Computed values

[PBEsol] Al₂PbZrO₆ (R3, No. 146), ordered R3 structure with 54% unlike-atom pairs: V/N = 11.0 Å^3/atom